First-principles data

MgCu4Sn [#216] (+1% (001) biaxial strain) was studied in r²SCAN (remark: without LO-TO splitting), where its ω_max(Γ) equals 303 cm⁻¹.

Within PBEsol, ZrNi5As [#123] (remark: without LO-TO splitting) is found to have an ω_max(Γ) of 294 cm⁻¹.

Ba2SrO3 [Immm] was studied in SevenNet-0 (machine-learned potential) (remark: without LO-TO splitting), where its ω_max(Γ) equals 309 cm⁻¹.

Within HISS, SnFe3Ge2 [#191] ([11-20] axis strained uniaxially by -1.5%) (remark: without LO-TO splitting) is found to have an ω_max(Γ) of 318 cm⁻¹.